Computed values

r2SCAN gives chlorine at the Σ5 [001](210) symmetrical tilt grain boundary in fcc copper (substituted for Cu, areal solute concentration 3.5 atoms/nm²) (remark: the solute changed the boundary's structure) a min. Cl-Cu interatomic distance, d_min of 2.33 Å, a Bader charge on the chlorine solute of -0.60 e and a grain boundary expansion relative to the clean boundary, measured along the boundary normal of 0.52 Å.